Computed values

[r2SCAN+rVV10] H-terminated Si(100)-(2×1) with one H per dimer atom, reaction Si-H* + AlCl3 → Si-Cl* + AlHCl2 (ligand's swap with surface hydrogen), simulation cell of area 1.18 nm² (remark: so low a frequency is only rough): lower bound on the magnitude of the unstable-mode frequency at the transition state = 129 cm^-1
[DFT-r2SCAN] amorphous In-Ga-O with In:Ga = 1:2, In atom (bonded to 6 O; to 5 O without the defect; 3.65 Å from the defect) at an O vacancy holding one H (charge +1; as H on metal; the missing O was bonded to 1 In and 2 Ga; nearest metals Ga at 1.7 Å, In at 2.2 Å, Ga at 2.4 Å, In at 3.2 Å and Ga at 3.6 Å) (remark: not checked against measurements; a learned potential made the glass; without the cell's charged background, about 0.2 eV higher per unit of positive charge; with the core hole its sign may differ): initial-state indium 1s core-electron binding energy minus its mean value in the film without defects = -0.12 eV, change in the atom's initial-state In 1s binding energy on introducing the defect = -0.06 eV
[r2SCAN with half a core hole] low-density amorphous structure of InGaZnO4 at 5.24 grams per cubic centimetre, O atom (neighbours Ga at 1.86 Å (which has 3 O), Zn at 1.99 Å (4 O), In at 2.09 Å (5 O); 2.78 Å from the defect) at an O vacancy (charge 0; the missing O was bonded to 2 Ga and 1 Zn; nearest metals Ga at 1.3 Å, Ga at 1.5 Å, Zn at 3.1 Å, Ga at 3.9 Å and In at 3.9 Å), 1 eV smearing, energy calibration from the experimental ZnO peak position (remark: such values missed their lab check; a learned potential made the glass): O K-edge absorption threshold (taken at a cross-section of 0.25 Mb) = 531.25 eV, center of mass of the O K-edge XAS spectrum between 528 and 548 eV = 538.69 eV, E_peak (O K-edge XAS, peak 1 of 4) = 534.0 eV, O K-edge absorption peak energy (2nd of 4 peaks) = 538.1 eV, O K-edge absorption peak energy (3rd of 4 peaks) = 539.4 eV, O K-edge XAS peak position (4th of 4 peaks) = 543.6 eV
[HISS] MgO (magnesium oxide), H at an interstitial site, spin-polarized, total moment 0 μB at charge state +1 and 1 μB at charge state 0 (remark: one charge is never the lowest (negative U); such values missed their lab check): reorganisation energy λ for q = +1, starting at the q = 0 equilibrium geometry = 4.41 eV